When Sn3Rh4Sb (Pm, #6) is calculated with r2SCAN meta-GGA, the lattice parameter along the a axis is 5.826 angstrom, the lattice parameter b is 3.885 angstrom and the c lattice constant is 6.588 angstrom.

When Ba incorporated on the La sublattice in IrLa (P6_3/mmc, #194) (1 out of 16) is calculated with r2SCAN meta-GGA, the lattice parameter along the a axis is 4.503 angstrom, the c lattice constant is 5.759 angstrom, the doped-site bond distance d_avg, averaged over the 6 nearest neighbours is 3.061 angstrom and the volumetric strain based on volume per atom is 0.796 %.

We ran HSE06 hybrid DFT on Mn2PbCl6 (P-31m, #162) and found that its lattice parameter along the a axis is 6.579 angstrom, its c lattice constant is 6.275 angstrom, its crystal density is 3.740 g/cm³, its average distance from each atom to its closest neighbor is 2.587 angstrom and its smallest interatomic separation is 2.545 angstrom.

When Li incorporated on the Cu sublattice in Cu2Pt3 (P-3m1, #164) (1 out of 14) is calculated with r2SCAN meta-GGA, the lattice parameter along the a axis is 2.714 angstrom, the c lattice constant is 10.96 angstrom, the doped-site bond distance d_avg, averaged over the 12 nearest neighbours is 2.681 angstrom and the volumetric strain based on volume per atom is -0.044 %.